Calculated properties

Q: What does DFT-r2SCAN give for LiO$_2$Tm (I4$_1$/amd) (remark: without LO-TO splitting)?
A: The highest Γ-point phonon frequency is 526 1/cm.

Q: What does r2SCAN, from the Fermi surface give for B$_4$MoTh (Cmmm)?
A: The average unscreened plasma frequency is 2.81 eV.